A neutral Te vacancy (site 1 of 2) in Sn2S2SeTe [P1] (24-atom cell) was studied in rVV10, where its DOS near E$_{F}$ (about ±0.4 eV) equals 0.273 states/eV per atom. Within DFT-PBE, the (11-20) surface of Al2PSb [R3m] (4.1 Å film) is found to have a γ$_{surf}$ of 0.46 J/m^2.